Calculated properties

At the transition-state theory on rev-vdW-DF2//r²SCAN+rVV10 (no better than guessing on published processes) level, the initial uptake of MoO2Cl2 after the inhibitor acetylacetone (enol) (100 Pa; a full layer wherever it stays) on Ru(0001) (clean) vs. a-HfO2 (6.7 OH nm⁻²) (at 10 Pa precursor) (remark: this method missed its lab check on sticking probabilities; first steps on ideal surfaces, not a film's selectivity; one patch of a glass that a learned potential made; this approach missed its lab check on selectivity; uptake on HfO2 is rough; uptake on Ru(0001) may be too high) shows a log10[uptake rate on Ru(0001) / uptake rate on HfO2] at 250 °C of 9.4.